First-principles data

We ran r²SCAN on C1 Nd5 Si3 (No. 193) and found that its reflectivity (450 nm) is 41 %, its reflectivity (550 nm) is 44 %, its reflectivity (633 nm) is 44 % and its reflectivity (650 nm) is 44 %. When Ca2 Te6 Y3 (No. 12) is calculated with r2SCAN+rVV10, the reflectivity (450 nm) is 34 %, the reflectivity (550 nm) is 26 %, the reflectivity (633 nm) is 21 % and the reflectivity (650 nm) is 21 %. We ran r²SCAN on Sr2Cu4Ge3Sb (P-4m2) and found that its reflectivity (450 nm) is 32 %, its reflectivity (550 nm) is 46 %, its reflectivity (633 nm) is 57 % and its reflectivity (650 nm) is 59 %. We ran r²SCAN on ScIrPtAl (F-43m) and found that its reflectivity (450 nm) is 30 %, its reflectivity (550 nm) is 46 %, its reflectivity (633 nm) is 55 % and its reflectivity (650 nm) is 55 %. We ran r²SCAN on Ir2 Ti1 Y1 (No. 225) and found that its reflectivity (450 nm) is 42 %, its reflectivity (550 nm) is 44 %, its reflectivity (633 nm) is 56 % and its reflectivity (650 nm) is 59 %. When La2 Rh3 Sb2 (No. 199) is calculated with r²SCAN, the reflectivity (450 nm) is 40 %, the reflectivity (550 nm) is 45 %, the reflectivity (633 nm) is 48 % and the reflectivity (650 nm) is 49 %. When Ag1 Au2 (No. 141) is calculated with r²SCAN, the reflectivity (450 nm) is 38 %, the reflectivity (550 nm) is 82 %, the reflectivity (633 nm) is 93 % and the reflectivity (650 nm) is 93 %. When Ga1 La2 Se1 (No. 63) is calculated with r2SCAN+rVV10, the reflectivity (450 nm) is 38 %, the reflectivity (550 nm) is 42 %, the reflectivity (633 nm) is 41 % and the reflectivity (650 nm) is 41 %.